DFT results

Task: estimate the rev-vdW-DF2 result for the transition state for diffusion of B into the Al/Rh-terminated RhAl(110) surface (1.3 B atoms/nm², between its most stable site on the surface and that up to 2.15 Å deep) (remark: run without spin, though it may be magnetic).
Answer: lower of the two B vibrational frequencies perpendicular to the path (host atoms fixed) 626 cm⁻¹ and larger of the two boron normal-mode frequencies transverse to the reaction path with the host immobilized 808 cm⁻¹

Task: estimate the rev-vdW-DF2 result for interstitial B in the Ir(100) subsurface (energetically most favourable site 2.15–4.3 Å into the slab, at 1.7 B atoms per square nanometre) (remark: the real surface reconstructs, unlike this one).
Answer: frozen-host frequency of the lowest-lying of the three vibrational modes of the boron atom 625 cm⁻¹, ν$_{mid}$(B) (middle of 3 modes, fixed host) 695 cm⁻¹ and highest of three vibrational eigenfrequencies with only the B atom free to move 697 cm⁻¹

Task: estimate the rev-vdW-DF2 result for subsurface interstitial B under the TiN(100) surface (1.4 B atoms/nm², most stable site 2.15 to 4.3 Å deep).
Answer: frozen-host frequency of the lowest-lying of the three vibrational modes of the boron atom 763 cm⁻¹, ν$_{mid}$(B) (middle of 3 modes, fixed host) 787 cm⁻¹ and highest of three vibrational eigenfrequencies with only the B atom free to move 810 cm⁻¹

Task: estimate the r2SCAN result for an extra B atom in amorphous TaN (in one cell, at the most stable site, with nearby atoms Ta 2.18, Ta 2.21, Ta 2.21, Ta 2.25, Ta 2.30, Ta 2.37 Å away) (remark: a most stable site has a host atom moved to another place, and a lower one may have been missed; a learned potential made the glass).
Answer: B vib. freq. (lowest of 3, fixed host) 597 cm⁻¹, ν$_{2}$ of B (fixed host, ν$_{1}$ ≤ ν$_{2}$ ≤ ν$_{3}$) 692 cm⁻¹ and vibration frequency of the stiffest of the three boron modes in a static host 763 cm⁻¹